formula, symmetry, system, functional, remark, result
monoclinic hafnium dioxide, P21/c, "oxygen-site vacancy (V_O), 4-coordinate O site, mean O–Hf bond length 2.20 Å, spin-only moments 1 μB (charge +1) and 0 μB (charge 0), charge +1 in a higher-lying local minimum", HISS, such values missed their lab check, "vertical emission energy for radiative electron capture at charge state +1 1.20 eV; vertical optical ionization energy, electron to the conduction band, initial charge state 0 3.33 eV"
diamond cubic elemental silicon, -, "platinum on a lattice site (Pt_Si), total magnetic moment 0 μB for q = 0 and 1 μB for q = -1", HISS, the spin is unsure; such values missed their lab check, "vertical emission energy for radiative electron capture at charge state 0 0.23 eV; vertical optical ionization energy, electron to the conduction band, initial charge state -1 0.53 eV; photon energy of vertical emission on hole capture at charge -1, if radiative 0.89 eV; vertical absorption energy for exciting a valence band electron to the defect at charge 0 1.19 eV"
β-trisilicon tetranitride, P63/m, "cadmium substituting for silicon (Cd_Si), total magnetic moment 2 μB for q = 0 and 1 μB for q = -1", DD-r²SCAN, the spin is unsure; such values missed their lab check, "vertical emission energy for radiative electron capture at charge state 0 4.84 eV; vertical optical ionization energy, electron to the conduction band, initial charge state -1 6.38 eV; photon energy of vertical emission on hole capture at charge -1, if radiative 0.57 eV; vertical absorption energy for exciting a valence band electron to the defect at charge 0 2.11 eV"
low quartz (silicon dioxide), -, "interstitial silicon (Si_i), net magnetization 0 μB (q = +4), 1 μB (q = +3), metastable geometry for q = +4", DFT-r2SCAN, a lower electronic state was found; one charge is never the lowest (negative U); an unsure charge correction; such energies were too low in their lab check, vertical emission energy for radiative electron capture at charge state +4 3.63 eV; vertical absorption energy for exciting a valence band electron to the defect at charge +4 2.98 eV
wurtzite gallium(III) nitride, P63mc, "interstitial platinum (Pt_i), total magnetic moment 0 μB for q = +2 and 1 μB for q = +1", DD-r²SCAN, a lower electronic state was found; such values missed their lab check, vertical emission energy for radiative electron capture at charge state +2 2.11 eV; vertical absorption energy for exciting a valence band electron to the defect at charge +2 1.58 eV
4H-carborundum, P63mc, "niobium substituting for silicon (Nb_Si), at the k site of Si, total magnetic moment 1 μ_B for q = 0 and 2 μ_B for q = -1", DD-r²SCAN, such values missed their lab check, "vertical emission energy for radiative electron capture at charge state 0 0.22 eV; vertical optical ionization energy, electron to the conduction band, initial charge state -1 0.93 eV; photon energy of vertical emission on hole capture at charge -1, if radiative 2.57 eV; vertical absorption energy for exciting a valence band electron to the defect at charge 0 3.28 eV"
wurtzite aluminium nitride, P63mc, "zinc substituting for aluminum (Zn_Al), total magnetic moment 2 μB for q = +1 and 1 μB for q = 0", DD-r²SCAN, such values missed their lab check, vertical emission energy for radiative electron capture at charge state +1 5.34 eV; vertical absorption energy for exciting a valence band electron to the defect at charge +1 1.31 eV
monoclinic gallia, -, "interstitial carbon (C_i), net magnetization 1 μB (q = +3), 0 μB (q = +2), metastable geometry for q = +2", DD-r²SCAN, one charge is never the lowest (negative U); a lower electronic state was found; such values missed their lab check, "vertical emission energy for radiative electron capture at charge state +3 0.24 eV; vertical optical ionization energy, electron to the conduction band, initial charge state +2 4.84 eV"
baddeleyite (zirconium oxide), -, "rhenium substituting for zirconium (Re_Zr), total magnetic moment 1 μB for q = +2 and 2 μB for q = +1", DD-r²SCAN, such values missed their lab check, "vertical emission energy for radiative electron capture at charge state +2 2.74 eV; vertical optical ionization energy, electron to the conduction band, initial charge state +1 4.77 eV"